DFT results

The reaction Ru(CO)3(dmbd·H)* + H2 → RuH(CO)3* + dmbd·H2 on methylated amorphous SiO2 (a model of SiOCH), with 2.8 Si-CH3 and 1.4 OH per nm², carrying the product of O-H* + Ru(dmbd)(CO)3 → O-Ru(CO)3(dmbd·H)* (1.45 nm² cell, gas at 10 Pa) was studied in transition-state theory on ωB97M-V//r2SCAN+rVV10 (remark: not checked against measurements; a higher saddle may lie on the way; one patch of a glass that a learned potential made; the slab may have a lower form), where its log10 of the net turnover frequency in s⁻¹ at 150 °C, neglecting competing reactions equals -8.4, its log10 of the net turnover frequency in s⁻¹ at 250 °C, neglecting competing reactions equals -6.1, its log10 of the net turnover frequency in s⁻¹ at 350 °C, neglecting competing reactions equals -4.5 and its log10 of the net turnover frequency in s⁻¹ at 450 °C, neglecting competing reactions equals -3.3.